DFT results

Calculations on tetragonal Y4Ni2Pd (#122) with r2SCAN yield an unscreened Drude plasma frequency ħω_p of 1.95 eV, a first (lowest) plasmon energy of 11.83 eV, a quasi-static Q_LSPR (−ε1/ε2) at 633 nm of 0.30, a total solar absorptance of an opaque surface of 40 %, a daylight transmission at 10 nm thickness of 27 % and a hyperbolic bandwidth of 0.00 eV. With r2SCAN, we obtain for orthorhombic NiAu5Zn6 (#71) an unscreened Drude plasma frequency ħω_p of 8.00 eV, a minimum unscreened ħω_p over polarizations of 7.62 eV, a first (lowest) plasmon energy of 11.78 eV, a quasi-static Q_LSPR (−ε1/ε2) at 633 nm of 1.1, a total solar absorptance of an opaque surface of 22 % and a daylight transmission at 10 nm thickness of 32 %. With r2SCAN, we obtain for 4H-Au an unscreened Drude plasma frequency ħω_p of 8.98 eV, a minimum unscreened ħω_p over polarizations of 8.86 eV, a quasi-static Q_LSPR (−ε1/ε2) at 633 nm of 3.4, a total solar absorptance of an opaque surface of 21 %, a daylight transmission at 10 nm thickness of 51 % and a hyperbolic bandwidth of 0.00 eV. As measured, Au (Fm-3m) has a plasma energy of 9.03 eV. Calculations on tetragonal HgIn2F2 (#139) with r2SCAN yield an unscreened Drude plasma frequency ħω_p of 2.25 eV, a minimum unscreened ħω_p over polarizations of 1.70 eV, a first (lowest) plasmon energy of 0.71 eV, a threshold photon energy ħω_ib for interband absorption of 1.73 eV, a spectral width of the transmission window above the plasmon of 1.01 eV and a total solar absorptance of an opaque surface of 65 %.